Calculated properties

r2SCAN+rVV10 gives Zr(NMe2)4 adsorbed on bare C54-TiSi2(001) (coverage 0.64 per nm², intact) (remark: the thin slab distorts; the surface is metastable, as it has a lower form; a bond of the surface opens) a q_ads (Bader, net) of -0.31 e and a ΔWF on adsorption of -0.71 eV.

rev-vdW-DF2 gives SiHN(C(CH3)(NCH3))(CH3)* on Ru(0001) a total net Bader charge summed over the adsorbate atoms of -0.05 e, a ΔΦ_ads at an area of 1.02 nm² per adsorbate of -1.19 eV and a highest harmonic wavenumber of the adsorbate of 3029 cm⁻¹.